{"compound": "MgHgZn2Se4", "space_group": "P-4m2", "system": "-1.5% biaxial strain in the (001) plane", "method": "r2SCAN", "atomic volume [Å³/atom]": 25}
{"compound": "HfZrN2O", "space_group": "I4mm", "system": "at 3 GPa", "method": "r2SCAN", "atomic volume [Å³/atom]": 17}